Computed values

Q: What does optB88-vdW give for Ga<sub>2</sub>K<sub>2</sub>S<sub>3</sub>Te (P3m1) (pressure: 1 GPa)?
A: The N(E) within ~0.2 eV of E<sub>F</sub> is 0.547 states/eV per atom.

Q: What does DFT-LDA give for InHf<sub>3</sub> (Pm-3n) (constrained to the Ta<sub>3</sub>In lattice)?
A: The N(E) within ~0.2 eV of E<sub>F</sub> is 0.856 states/eV per atom.

Task: estimate the WC result for CrB-type VB.
Answer: N(E) within ~0.2 eV of E<sub>F</sub> 0.301 states/eV per atom and avg. Fermi velocity v<sub>F</sub> 4.004 10⁵ m/s

Q: What does r2SCAN+D4 give for InHgBa<sub>2</sub> (Fm-3m)?
A: The N(E) within ~0.2 eV of E<sub>F</sub> is 0.808 states/eV per atom and the avg. Fermi velocity v<sub>F</sub> is 4.597 10⁵ m/s.

Task: estimate the DFT (PBEsol) result for Zn<sub>3</sub>Al (R-3m) (+3% biaxial strain parallel to (0001)).
Answer: N(E) within ~0.2 eV of E<sub>F</sub> 0.281 states/eV per atom

Q: What does vdW-DF-C09 give for WC-type MoP?
A: The N(E) within ~0.2 eV of E<sub>F</sub> is 0.388 states/eV per atom, the avg. Fermi velocity v<sub>F</sub> is 6.238 10⁵ m/s, the Drude plasma energy ħω_p averaged over directions is 5.502 eV, the in-plane Drude plasma frequency is 5.193 eV, the Drude plasma frequency for light polarized along c is 6.073 eV and the mean ρ<sub>0</sub> × λ over crystal directions is 11.20 10⁻¹⁶ Ω m².

Q: What does DFT-LDA give for GaNiMg (I4mm)?
A: The N(E) within ~0.2 eV of E<sub>F</sub> is 0.362 states/eV per atom and the avg. Fermi velocity v<sub>F</sub> is 6.127 10⁵ m/s.

Task: estimate the r2SCAN meta-GGA result for AlCuPdRh (F-43m) (pressure: 6 GPa).
Answer: N(E) within ~0.2 eV of E<sub>F</sub> 0.253 states/eV per atom and avg. Fermi velocity v<sub>F</sub> 6.822 10⁵ m/s

Q: What does optB88-vdW give for alpha-W<sub>2</sub>C (P-3m1)?
A: The N(E) within ~0.2 eV of E<sub>F</sub> is 0.507 states/eV per atom and the avg. Fermi velocity v<sub>F</sub> is 6.592 10⁵ m/s.

Q: What does DFT-LDA give for Zn<sub>2</sub>CuCd (P4/mmm) (constrained to the AgCuZn<sub>2</sub> lattice)?
A: The N(E) within ~0.2 eV of E<sub>F</sub> is 0.172 states/eV per atom.

Q: What does DFT-LDA give for ZrYAs<sub>2</sub> (R-3m) (constrained to the YZrP<sub>2</sub> lattice)?
A: The N(E) within ~0.2 eV of E<sub>F</sub> is 0.385 states/eV per atom and the avg. Fermi velocity v<sub>F</sub> is 6.249 10⁵ m/s.

Task: estimate the SG4 result for ordered Ge<sub>0.5</sub>Si<sub>3.5</sub>C (R3m) (pressure: 6 GPa).
Answer: N(E) within ~0.2 eV of E<sub>F</sub> 0.187 states/eV per atom